First-principles data

Within PBEsol, tetragonal MgMoIr₂ [P4/mmm] is found to have an average DOS within approximately ±0.2 eV of the Fermi level of 0.593 states/eV per atom, an average electron speed at the Fermi level of 5.703 10⁵ m/s, a Voigt–Reuss–Hill shear modulus of 121.3 GPa, a VRH-averaged elastic modulus E of 304.6 GPa, a C11 of 434.1 GPa and a C12 of 81.42 GPa.
monoclinic Rh₂Ni [C2/m] was studied in PBEsol, where its average DOS within approximately ±0.2 eV of the Fermi level equals 1.574 states/eV per atom, its near-E_F spin polarization equals -13.91 % and its largest on-site spin moment equals 0.510 μB.
hexagonal URhIn [P6̄2m] (+0.5% biaxial strain in the (0001) plane) was studied in PBEsol+SOC, where its average DOS within approximately ±0.2 eV of the Fermi level equals 1.859 states/eV per atom, its largest on-site spin moment equals 1.450 μB and its max. abs. orbital moment on a single atom equals 1.974 μB.
TaNbPt3 [P4mm] was studied in r²SCAN+rVV10, where its average DOS within approximately ±0.2 eV of the Fermi level equals 0.501 states/eV per atom.
Within r2SCAN, trigonal BaSrHg₂Sb₂ [P3̄m1] (at 4 GPa) is found to have an average DOS within approximately ±0.2 eV of the Fermi level of 0.290 states/eV per atom.
Within TM, tetragonal Zr₃Fe₂Cu [P4/mmm] is found to have an average DOS within approximately ±0.2 eV of the Fermi level of 0.627 states/eV per atom.
Within BLYP, orthorhombic YCu₃Al₂ [Cmmm] is found to have an average DOS within approximately ±0.2 eV of the Fermi level of 0.395 states/eV per atom.
Within r2SCAN, Co4Ni3Ga [I4/mmm] (+1% biaxial strain in the (001) plane, other dimensions held) is found to have an average DOS within approximately ±0.2 eV of the Fermi level of 0.818 states/eV per atom, a near-E_F spin polarization of -64.38 % and a largest on-site spin moment of 1.852 μB.
Within r²SCAN-L, tetragonal SrCu₂Ga₂ [P4/nmm] is found to have an average DOS within approximately ±0.2 eV of the Fermi level of 0.482 states/eV per atom.
orthorhombic Nb₄Mo₃Ru [Pmmm] (+2% biaxial strain in the (001) plane, other dimensions held) was studied in PBEsol, where its average DOS within approximately ±0.2 eV of the Fermi level equals 0.612 states/eV per atom, its energy difference ΔE with respect to the unstrained lattice equals 20.04 meV/atom and its mean in-plane stress (negative in compression) equals 9.753 GPa.
Within SCAN+rVV10, Mg4ZnGa [P4/mmm] (+3% uniaxial strain along [100]) is found to have an average DOS within approximately ±0.2 eV of the Fermi level of 0.355 states/eV per atom.
Within HSE06, tetragonal Si₅C₃ [P4̄m2] (remark: doubtful) is found to have an average DOS within approximately ±0.2 eV of the Fermi level of 0.090 states/eV per atom.
Within r2SCAN, monoclinic TaNbN [Cm] (+1.5% biaxial strain in the (001) plane) is found to have an average DOS within approximately ±0.2 eV of the Fermi level of 0.344 states/eV per atom and a mean in-plane stress (negative in compression) of 7.034 GPa.
rhombohedral BaAgAl₂ [R3̄m] was studied in HISS, where its average DOS within approximately ±0.2 eV of the Fermi level equals 0.621 states/eV per atom and its average electron speed at the Fermi level equals 4.777 10⁵ m/s.
Within HSE06, L12 HfIr₃ (at 2 GPa) is found to have an average DOS within approximately ±0.2 eV of the Fermi level of 0.478 states/eV per atom, an average electron speed at the Fermi level of 6.207 10⁵ m/s, a Voigt–Reuss–Hill shear modulus of 196.8 GPa, a VRH-averaged elastic modulus E of 489.5 GPa, a C11 of 505.1 GPa and a C12 of 224.1 GPa.
Within LDA, rhombohedral Sc₃VRu₄ [R3̄m] is found to have an average DOS within approximately ±0.2 eV of the Fermi level of 0.591 states/eV per atom.